Computed values

[HSE06 on r²SCAN+rVV10 geometries] antipolar orthorhombic Pbca ZrO2 with a bismuth cation fraction of 12.5% and a compensating oxygen-vacancy concentration of 3.12% of O sites, stress-free, one quasi-random Zr28Bi4O62 cell (remark: not checked against measurements): energy relative to the polar Pca21 phase = 11.1 meV per formula unit